Calculated properties

With DFT-LDA, we obtain for ordered Ba0.5Ca0.5RuO3 in No. 44 (cell parameters taken from BaSrRu2O6) a ⟨dNN⟩ of 2.069 Å and a ⟨d⟩ from the Ca site to its 12 NNs of 2.766 Å.